First-principles data

We ran HSE on defect chalcopyrite Al2ZnTe4 and found that its calculated minimum direct energy gap is 2.57 eV, its calculated band gap with SOC is 2.15 eV and its calculated min. direct gap (incl. SOC) is 2.27 eV.

When C6H12CaO12S2 (space group P-1) is calculated with HSE, the calculated Eg is 5.11 eV.